Computed values

formula, case, functional, remark, nearest-neighbor distance from the molecule's As to surface H [Å], adsorbate net charge from Bader analysis [e]
amorphous Al2O3 surface with an OH density of 7.2 nm⁻², "AsH3 adsorbed, 1.11 nm² cell", r2SCAN+rVV10, one patch of a glass that a learned potential made; the slab has a lower form, 2.66, 0.03